Calculated properties

orthorhombic HfTi$_{7}$N$_{4}$ [No. 44]; DFT (r2SCAN); formation energy -1.43 eV/atom